formula	space group	case	theory	remark	result
D019 MoCo₃	P6₃/mmc	-3% uniaxial strain parallel to [1-100]	PBEsol+SOC	-	total magnetic moment per atom 0.18 μB per atom
C₄N₅S₃	P-1	at p = 3 GPa	rVV10	-	D(E) averaged from about 0.4 eV below to about 0.4 eV above EF 0.159 states/eV per atom
Zn₂SSe	Cm	-1% uniaxial strain parallel to [100]	DFT (r2SCAN)	-	atomic volume 21.0 Å³ per atom
Zr10PdPt	C2/m	-	r2SCAN+SOC	-	atomic volume 21.3 Å³ per atom
Ca₂AlSbO₆	Fm-3m	-	DFT (LDA)	doubtful: it includes the strain energy of another functional's geometry	formation energy per atom -2.84 eV/atom
SnSi₆C₃Ge₄	Cm	-	DFT (r2SCAN)	-	theoretical energy gap 0.00 eV
TiSOCl₆	P-1	-	r2SCAN+D3(BJ)	-	mh* (harmonic average over directions) 2.540 m0
LiGe₂P₃	Cc	-	DFT (LDA)	-	formation energy per atom -0.14 eV/atom
K₂MnGeF₆	R-3	-	PBEsol+U+SOC	-	total magnetic moment per atom 0.50 μB per atom
Ti₂N₂Se	P-3m1	at the lattice parameters of Ti₂N₂S	hybrid DFT (HSE06)	-	K0 222 GPa
TiNb₃CrN₅	Imm2	-	hybrid DFT (HSE06)	-	maximum site-projected spin moment 2.920 μ_B
Zn₂LaSi₂	P4/mmm	-	PET-OMAD-S (machine-learned potential)	-	Hill shear modulus 38.02 GPa; Hill Young's modulus EH 98.93 GPa; elastic constant C11 131.2 GPa; elastic constant C12 63.63 GPa; elastic constant C13 52.47 GPa; elastic constant C33 146.8 GPa